{"compound": "ferroelectric LiTaO3", "space_group": "R3c", "system": "Ni on Li's site", "method": "hybrid DFT (HSE06)", "remark": "a charge may not be stable; this method missed its lab check on levels", "emission bandwidth at 300 K for electron capture by a center of charge +2 [eV]": 0.80}
{"compound": "Al7BN8", "space_group": "No. 8", "system": "Pt_i, an ordered alloy", "method": "hybrid DFT (HSE06)", "remark": "a lower state may be missing; this method missed its lab check on levels", "emission bandwidth at 300 K for electron capture by a center of charge +1 [eV]": 0.65}
{"compound": "rutile GeO2", "space_group": "P42/mnm", "system": "Sc on Ge's site", "method": "DD-RSH-CAM", "remark": "a charge may not be stable; this method missed its lab check on levels", "emission bandwidth at 300 K for electron capture by a center of charge 0 [eV]": 0.79}
{"compound": "cristobalite-like germanium diselenide", "space_group": "No. 122", "system": "Ir_Ge", "method": "hybrid DFT (HSE06)", "emission bandwidth at 300 K for electron capture by a center of charge 0 [eV]": 0.30}